Calculated properties

r2SCAN run on triclinic Sr₂BiV₃O₁₁ (P1̄, #2) finished: theoretical least direct gap with spin-orbit coupling = 2.97 eV
r2SCAN run on monoclinic BaMo₂TeO₉ (P2₁, #4) finished: theoretical least direct gap with spin-orbit coupling = 3.17 eV
r²SCAN+rVV10 run on NaAgRe2O8 (C2/m) finished: theoretical least direct gap with spin-orbit coupling = 2.78 eV
r²SCAN+rVV10 run on rhombohedral CaPb₃Br₈ (R3̄m, #166) finished: theoretical least direct gap with spin-orbit coupling = 2.78 eV
r²SCAN+rVV10 run on triclinic LiBiP₂S₆ (P1̄, #2) finished: theoretical least direct gap with spin-orbit coupling = 1.63 eV
r²SCAN+rVV10 run on AgZnGaTe3 (Cm) finished: theoretical least direct gap with spin-orbit coupling = 0.40 eV
r²SCAN+rVV10 run on orthorhombic Au₂SiS₃ (Cmc2₁, #36) finished: theoretical least direct gap with spin-orbit coupling = 1.62 eV